the elementary step Ta(C<sub>2</sub>H<sub>4</sub>)F<sub>4</sub>* + * → TaF<sub>4</sub>* + C<sub>2</sub>H<sub>4</sub>* on Al-terminated Al<sub>3</sub>Ta(110) was studied in rev-vdW-DF2, where its stretched Ta-C bond length in the TS geometry (bond breaking) equals 2.59 Å, its ν‡ (magnitude of the imaginary frequency, fixed slab) equals 109 cm-1, its net Bader charge of the adsorbate at the transition state equals -1.92 e and its ZPE correction to the forward barrier equals -0.01 eV.